Computed values

formula	case	method	remark	result
gas-phase protolysis Pt(acac)2 + HCOOH → Pt(HCOO)(acac) + Hacac	Hacac: acetylacetone (enol), acac: acetylacetonate	ωB97X-D3(BJ)	-	length of the reacting Pt–O bond in the first reactant 1.99 angstrom; MBO of the reacting Pt–O bond in reactant 1 1.21; Hirshfeld partial charge on the Pt atom of the first reactant 0.34 e; length of the hydrogen–oxygen bond that reacts in the second reactant 0.97 angstrom; Mayer bond order (MBO) of the reactive H–O bond in the second reactant 0.95
gaseous PtOCl	name: chlorooxoplatinum	ωB97X-D3(BJ)	a ground state's spin is unsure	d(Pt–O) 1.714 angstrom; d(Pt–Cl) 2.171 angstrom; angle between the Pt–Cl and Pt–O bonds 148 deg
gas-phase protolysis Pt(acac)2 + CH3OH → Pt(CH3O)(acac) + Hacac	Hacac: acetylacetone (enol), acac: acetylacetonate	ωB97X-D3(BJ)	-	Pt-O bond length in the first product (bond formed by the reaction) 1.91 angstrom; Mayer bond order (MBO) of the newly formed Pt–O bond in the first product 0.92; Hirshfeld charge of Pt in the first product 0.39 e; H-O distance (new bond, second product) 1.01 angstrom; BO_Mayer(H–O) of the new bond in product 2 0.86
gaseous Pt(acac)2⁺	doublet, cation of: bis(acetylacetonato)platinum	ωB97X-D3(BJ)	-	distance between the central Pt atom and a coordinating O atom 1.944 angstrom; smallest O–Pt–O bond angle 87 deg; largest angle subtended at Pt by two O atoms 180 deg
the product complex of the gas-phase ligand exchange Pt(acac)2 + SiH2Cl2 → Pt(acac)Cl + SiH2ClOC(CH3)(CHC(CH3)(O))	singlet; acac: acetylacetonate	ωB97X-D3(BJ)	-	Pt–O distance (bond broken in the reaction) 3.30 angstrom; Mayer bond order of the Pt–O bond broken in the reaction 0.00; Si–Cl distance (bond broken in the reaction) 3.37 angstrom; Mayer bond order of the Si–Cl bond broken in the reaction 0.07; Pt–Cl distance (bond formed in the reaction) 2.29 angstrom; MBO of the Pt–Cl bond that forms in the reaction 0.76
gaseous Pt(OH)⁻	singlet, anion of: hydroxoplatinum	ωB97X-D3(BJ)	-	d(Pt–O) 1.928 angstrom
gas-phase protolysis Pt(acac)2 + HI → Pt(acac)I + Hacac	Hacac: acetylacetone (enol), acac: acetylacetonate	ωB97X-D3(BJ)	-	length of the reacting Pt–O bond in the first reactant 1.99 angstrom; MBO of the reacting Pt–O bond in reactant 1 1.21; Hirshfeld partial charge on the Pt atom of the first reactant 0.34 e; length of the hydrogen–iodine bond that reacts in the second reactant 1.61 angstrom; Mayer bond order (MBO) of the reactive H–I bond in the second reactant 0.99
product complex of the gas-phase ligand exchange Pt(acac)2 + BH3 → PtH(acac) + BH2OC(CH3)(CHC(CH3)(O))	singlet; acac: acetylacetonate	ωB97X-D3(BJ)	-	Pt–O distance (bond broken in the reaction) 2.93 angstrom; Mayer bond order of the Pt–O bond broken in the reaction 0.00; B–H distance (bond broken in the reaction) 3.00 angstrom; Mayer bond order of the B–H bond broken in the reaction 0.00; Pt–H distance (bond formed in the reaction) 1.54 angstrom; MBO of the Pt–H bond that forms in the reaction 1.00
product complex of the gas-phase ligand exchange Pt(acac)2 + Al(CH3)3 → Pt(acac)(CH3) + Al(acac)(CH3)2	singlet; acac: acetylacetonate	ωB97X-D3(BJ)	-	Pt–O distance (bond broken in the reaction) 3.21 angstrom; Mayer bond order of the Pt–O bond broken in the reaction 0.00; Al–C distance (bond broken in the reaction) 3.29 angstrom; Mayer bond order of the Al–C bond broken in the reaction 0.11; Pt–C distance (bond formed in the reaction) 2.02 angstrom; MBO of the Pt–C bond that forms in the reaction 0.95
gaseous PtOCl2⁻	doublet, anion of: dichlorooxoplatinum	ωB97X-D3(BJ)	-	d(Pt–O) 1.794 angstrom; distance between the central Pt atom and a coordinating Cl atom 2.295 angstrom; chlorine–platinum–chlorine angle 159 deg; angle between the Pt–Cl and Pt–O bonds 101 deg
gaseous PtOF2⁺	doublet, cation of: difluorooxoplatinum	ωB97X-D3(BJ)	-	d(Pt–O) 1.655 angstrom; distance between the central Pt atom and a coordinating F atom 1.800 angstrom; fluorine–platinum–fluorine angle 118 deg; angle between the Pt–F and Pt–O bonds 121 deg
reactant complex of the gas-phase ligand exchange Pt(acac)2 + Zn(C2H5)2 → Pt(C2H5)(acac) + Zn(C2H5)(acac)	singlet; acac: acetylacetonate	ωB97X-D3(BJ)	-	Pt–O distance (bond broken in the reaction) 1.98 angstrom; Mayer bond order of the Pt–O bond broken in the reaction 1.14; Zn–C distance (bond broken in the reaction) 1.98 angstrom; Mayer bond order of the Zn–C bond broken in the reaction 0.97; Pt–C distance (bond formed in the reaction) 4.32 angstrom; MBO of the Pt–C bond that forms in the reaction 0.00